DFT results

wurtzite AlN [P63mc], interstitial C, charge -2, Cs symmetry by r2SCAN → bond length r(C–N) in the defect centre 1.535 Å, net spin magnetic moment 0 μ_B
bare Ru(0001) slab, C atom (bonded to 2 N, and to 3 Ru of the surface) of intact adsorbed 1,3-dimethylimidazol-2-ylidene, coverage 0.99 per nm² by r²SCAN+rVV10 → d_C-N 1.46 Å, distance from C to the nearest surface Ru atom 2.12 Å, maximum C–Ru bond distance to the substrate 2.35 Å, z coordinate relative to the highest non-hydrogen atom of the slab without adsorbate 1.6 Å
α-Al₂O₃ [R-3c], C_{Al}–N_{O} center, charge -2, C1 symmetry by r2SCAN → bond length r(C–N) in the defect centre 1.218 Å, net spin magnetic moment 0 μ_B
baddeleyite-type HfO₂, C_{O}–N_{O} center, charge +3, at a 3-fold site of O, C1 symmetry by PBEsol at r²SCAN's lattice → bond length r(C–N) in the defect centre 1.191 Å